Formula & Symmetry & Case & Theory & Remark & Result \\
\hline
a-InGaZnO$_{4}$ model prepared by cooling at 270 K/ps & - & In atom (neighbours O at 2.05, 2.07, 2.17, 2.24 and 2.26 Å; nearest metal Ga at 3.11 Å; 2.27 Å from the defect) at an O vacancy (charge +2; the missing O was bonded to 3 In; nearest metals In at 2.3 Å, In at 2.5 Å, In at 2.7 Å, In at 3.2 Å and Ga at 3.5 Å) & r²SCAN & such values missed their lab check, which had only other elements; a learned potential made the glass & quadrupole coupling C_Q of ¹¹⁵In 321 MHz; field-gradient asymmetry η 0.28 \\
aqueous cleavage of the B-O bond of [B(OH)3-OSiH3]⁻ (a cluster model of borosilicate glass) by acid hydrolysis with H3O⁺ & - & dissociative mechanism, 3 additional explicit waters, etchant concentration 1 mol/L & r²SCAN-D4/SMD//B3LYP-D4 & this method missed its lab check; the change with temperature is unreliable & log10 of the Eyring rate per bond in s⁻¹ (80 °C, 1 mol/L of etchant) 7.7; log10 of the Eyring rate per bond in s⁻¹ (160 °C, 1 mol/L of etchant) 8.7 \\
non-crystalline In-Ga oxide of metal composition In:Ga = 2:1 & - & In atom (bonded to 5 O at 2.11 to 2.24 Å), quenched structure 2, no defects & LAK on r²SCAN geometries & such values missed their lab check, which had only other elements; a learned potential made the glass; the sign means little, as η is near 1 & quadrupole coupling C_Q of ¹¹⁵In -184 MHz \\
wurtzite-type ZnO with sodium substituted on 16.7% and aluminum on 16.7% of the cation sites & - & fully relaxed, single Zn$_{32}$Na$_{8}$Al$_{8}$O$_{48}$ SQS, single domain & r²SCAN & not checked against measurements & elastic constant C11 173 GPa; elastic constant C12 99 GPa; elastic constant C13 86 GPa; elastic constant C33 162 GPa; elastic constant C44 37 GPa \\
neutral Se atom interacting with a second neutral Se atom in vacuum & - & lowest state found, impact parameter b = 0, vs. E$_{cm}$ & scalar-relativistic ωB97M-V & not checked against measurements & distance of closest approach (at 1 eV) 1.724 Å; distance of closest approach (at 3 eV) 1.664 Å; distance of closest approach (at 10 eV) 1.528 Å; distance of closest approach (at 30 eV) 1.334 Å; distance of closest approach (at 100 eV) 1.067 Å; distance of closest approach (at 300 eV) 0.824 Å \\
Ga$_{2}$O$_{3}$ in the amorphous phase & - & Ga atom (bonded to 5 O at 1.82 to 2.13 Å), quenched structure 3, no defects & r²SCAN with semicore states & such values missed their lab check; a learned potential made the glass & quadrupole coupling C_Q of ⁷¹Ga -26.8 MHz \\
substrate-free ZrO$_{2}$ film 8 cation layers thick, cut parallel to the (011) plane of the non-polar Pbcn crystal & - & indexed in a 5.0 × 5.6 × 5.2 Å basis, double-sided H$_{2}$O adsorption, 2 per side per 38 Å² cell & one-shot HSE06 on r²SCAN+rVV10 orbitals and geometries & the same calculation in r2SCAN+rVV10 missed its lab check; the Pbcn crystal isn't quite a minimum; it may have no barrier to the lower form; only metastable & surface energy (mean of both faces, relative to the crystal and free H2O at 0 K) 0.36 J/m² \\
oxygen adatom on a clean tantalum (110) surface & - & surface concentration 0.81E14 cm-2 & rev-vdW-DF2 & - & shortest bond from adsorbate O to surface Ta 2.04 Å \\
bond scission in a free C$_{2}$F$_{5}$CN molecule to form CF$_{2}$CN and CF$_{3}$ & - & parent molecule: pentafluoropropionitrile & B2GP-PLYP-D3(BJ)//ωB97X-D3(BJ) & not checked against measurements & bond dissociation energy at 0 K 3.63 eV \\
TaSi2 & P6222 & interstitial N & r²SCAN & not checked against measurements & formation energy relative to that of N's most stable site (extreme Ta-rich limit, where a native defect costs no energy) 0.31 eV; formation energy relative to that of N's most stable site (extreme Si-rich limit, where a native defect costs no energy) 0.92 eV; formation energy relative to that of N's most stable site (chemical potentials midway between their two extremes) 0.00 eV \\
amorphous phase of In-Ga-Zn-O with 2:1:1 cation stoichiometry & - & O atom (bonded to 2 In and 1 Zn; 3.30 Å from the defect) at an O vacancy holding one H (charge -1; as H on metal; the missing O was bonded to 4 In; nearest metals In at 1.9 Å, In at 2.4 Å, In at 2.7 Å, In at 2.9 Å and In at 3.5 Å) & r²SCAN & such values missed their lab check; a learned potential made the glass; it may ionize in a larger cell; metals trap two of the electrons, and in HSE06 such forms are almost never as stable as charge +1 & quadrupole coupling C_Q of ¹⁷O -3.71 MHz; field-gradient asymmetry η 0.71 \\
4H-silicon carbide & - & nearest-neighbor N$_{\mathrm{C}}$–O$_{\mathrm{i}}$ pair, 4H polytype, charge 0, spin 1/2, on the quasi-cubic site of C, about Cs symmetry, nucleus: O with 1 C at 1.41 Å and 2 Si at 1.62 to 2.07 Å, part of the defect, 1.62 Å from the atom with the most spin & r²SCAN on HSE06 geometries & this charge is never the stable one; in a test radical the isotropic part was over 25% off the all-electron value & isotropic ¹⁷O hyperfine coupling a -14.8 MHz; axial ¹⁷O hyperfine coupling b (A∥ = a + 2b) -0.29 MHz \\